r2SCAN run on CsK2AsO4 (100) surface (I-42m), 15.9 Å film finished: theoretical band gap = 3.74 eV
HSE06 run on C14 NbMn2 finished: theoretical band gap = 0.00 eV
PBEsol run on Sr3Al3Si2NbO14 (P321) finished: theoretical band gap = 4.02 eV
LDA run on barium lanthanum nitride (Ba2LaN2) (C2/m) finished: theoretical band gap = 0.00 eV
sX-LDA run on Na2CdSnS4 (I-4), (100) surface, 9.7 Å film finished: theoretical band gap = 2.51 eV
HSE12 run on TlHfS2F (P21/m) finished: theoretical band gap = 2.51 eV
HISS run on Ir-Au-Sn compound IrAuSn4 (P4/mmm), (101) surface plane, 11.3 Å film finished: theoretical band gap = 0.00 eV
HSE06 run on SrCaAu2Zn2 (P-3m1), (11-20) surface, 9.0 Å film finished: theoretical band gap = 0.00 eV
HSE06 run on Nb-Ru compound NbRu3 (I4/mmm), (100) surface plane, 5.8 Å film finished: theoretical band gap = 0.00 eV [expt.: bulk NbRu3 (phase not stated): band gap = 0 eV (a metal, no gap)]
HSE06 run on BaBF5 (Pmn21) finished: theoretical band gap = 9.84 eV
LDA run on iridium indium oxide (IrIn2O6) (Pnnm) finished: theoretical band gap = 0.00 eV
HSE06 run on InTiF5 (Imm2), (010) surface, 8.9 Å film finished: theoretical band gap = 2.64 eV
HISS run on yttrium scandium sulfide (Y4ScS4) (I4/m), (100) surface plane, 8.4 Å film finished: theoretical band gap = 0.00 eV
HSE06 run on 2H-metallic silver (10-11) surface, 4.4 Å film finished: theoretical band gap = 0.00 eV [expt.: bulk Ag (Fm-3m): band gap = 0 eV (a metal, no gap)]
HSE06 run on Hg2SiS4 (I-42m), (101) surface, 15.1 Å film finished: theoretical band gap = 2.46 eV
r²SCAN+SOC run on ScZrBi (P4/nmm) finished: theoretical band gap = 0.00 eV